Ni₃In₂Sn (space group R32); LDA (remark: doubtful: it includes the strain energy of another functional's geometry); ΔH_mix relative to NiSn (P63/mmc) and NiIn (P63/mmc): -5.027 meV/atom
Ni₆InSn₅ (space group R32); r2SCAN+rVV10 (remark: doubtful); ΔH_mix relative to NiSn (P63/mmc) and NiIn (P63/mmc): -6.997 meV/atom
Ni3InSn2 (space group R32); BEEF-vdW (remark: doubtful); ΔH_mix relative to NiSn (P63/mmc) and NiIn (P63/mmc): -4.539 meV/atom